V-Pt compound VPt5 (space group P4/mmm) | MACE-MPA-0 (machine-learned potential) (remark: without LO-TO splitting) | ω_max(Γ): 241 1/cm
W-Pt-Ni compound WPtNi (space group I4mm) | MACE-MPA-0 (machine-learned potential) | elastic stiffness coefficient c44: 116.4 GPa | polycrystalline Poisson's ratio ν (Hill average): 0.333 | v_L (polycrystal): 4.607 km s⁻¹ | polycrystalline transverse sound velocity: 2.304 km s⁻¹ | Debye temperature from elastic constants: 318.6 K
MgYPt4 (space group F-43m) | mBEEF | formation enthalpy: -1.07 eV atom⁻¹
Zn3Si (space group Pmm2), on the lattice of Cu3Si | HISS | computed E_g: 0.00 eV
cadmium tin zinc telluride (CdSnZn2Te4) (space group C2/m) | PET-OMat-S (machine-learned potential) (remark: without LO-TO splitting) | ω_max(Γ): 139 1/cm
SnCdSeTe (space group P6_3mc) | hybrid DFT (HSE06) | computed smallest valence-to-conduction band gap at the same k-point: 0.821 eV
Sr-Au-Sn compound SrAuSn (space group P4/nmm), using the SrRhSn cell parameters | DFT (r2SCAN) | unscreened plasma energy averaged over polarisation directions: 3.431 eV | bare in-plane plasma frequency ω_p,ab: 3.868 eV | intraband plasma energy for polarisation parallel to the c axis: 2.320 eV | orientation-averaged ρλ product: 18.82 10⁻¹⁶ Ω m² | in-plane ρλ product: 14.82 10⁻¹⁶ Ω m² | ρ_0λ along c: 40.85 10⁻¹⁶ Ω m²
barium calcium sulfide (BaCa2S3) (space group Immm) | DFT-PBEsol | formation enthalpy: -2.05 eV atom⁻¹
ordered Cd0.25Mg0.75S0.5Te0.5 (space group Pm) | DFT (r2SCAN) | computed smallest valence-to-conduction band gap at the same k-point: 1.484 eV
Ta-Pt compound TaPt (space group Pmma), uniaxial strain ∥ [001]: -1% | MACE-MPA-0 (machine-learned potential) | lowest zone-center optical phonon frequency (negative if imaginary): 38.77 1/cm
ordered Ga0.5Al0.5P0.25As0.75 (space group Fmm2), biaxially strained by +1.5% in the (001) plane, cell otherwise fixed | r2SCAN+D4 | lowest zone-center optical phonon frequency (negative if imaginary): 99.17 1/cm | mean clamped-ion dielectric constant: 9.492 | orientationally averaged refractive index in the long-wavelength limit: 3.081
magnesium nickel oxide (Mg2NiO3) (space group Immm), uniaxial strain ∥ [100]: -1% | DFT (r2SCAN) | computed E_g: 2.99 eV
Ni2In-type BaF2 | BLYP | formation enthalpy: -3.91 eV atom⁻¹; vs experiment: BaF2 (Fm-3m): formation enthalpy -1207.1 kJ/mol (298 K)
Ca-Mg compound Ca4Mg (space group I4/m) | PBEsol+D3(BJ)+SOC | computed E_g: 0.00 eV
V3Ir (space group Fm-3m) | LAK | near-Fermi-level density of states (DOS, window half-width ≈ 0.2 eV): 0.609 states/eV per atom | average electron speed at the Fermi level: 2.613 10⁵ m/s
La-Ni-Au compound La3Ni2Au (space group P4/mmm) | DFT-PBEsol | lowest zone-center optical phonon frequency (negative if imaginary): 13.78 1/cm
hafnium tungsten gallium carbide (HfWGaC) (space group P-3m1) | AM05 | near-Fermi-level density of states (DOS, window half-width ≈ 0.2 eV): 0.344 states/eV per atom
Mg2HgSeTe2 (space group P1) | DFT-PBEsol (remark: doubtful: it relaxed to a cell whose proportions differ from the given one's by over 8%) | highest Γ-point phonon frequency of the simulation cell: 276.4 1/cm
La-Ag-Ga-In compound LaAgGaIn (space group F-43m) | WC | computed E_g: 0.00 eV
zinc telluride (ZnTe) (space group P6_422), uniaxial strain ∥ [0001]: +0.75% | LAK | elastic strain energy: 0.228 meV per atom | uniaxial stress σ (positive in tension): 0.628 GPa
ordered Si0.5Sn0.5 (space group Cm), under 3 GPa | DFT (r2SCAN) | maximum first-shell bond length around tin: 2.782 Å | relative volume change: -4.229 %
InGaAlP2As (space group Cm) | SevenNet-l3i5+D3(BJ) (machine-learned potential) | Hill-averaged shear modulus G_H: 33.80 GPa | VRH Young's modulus: 87.07 GPa | highest Γ-point phonon frequency of the simulation cell: 427.3 1/cm | excess enthalpy over a mechanical mixture of Cm Ga2AlP2As and Cm In2AlP2As: 4.107 meV per atom | polycrystalline Poisson's ratio ν (Hill average): 0.288 | Vickers hardness H_V from an empirical formula: 5.105 GPa
potassium calcium phosphide (KCaP) (space group P4/nmm) | DFT-PBEsol | Hill-averaged shear modulus G_H: 21.97 GPa | VRH Young's modulus: 54.20 GPa | elastic stiffness coefficient c11: 67.03 GPa | elastic stiffness coefficient c12: 8.95 GPa | elastic stiffness coefficient c13: 16.14 GPa
ordered Hf0.5Ti0.5Ru (space group Fm-3m), -1.2% (001) biaxial strain | DFT-PBEsol | mean atomic volume: 15.1 Å³ per atom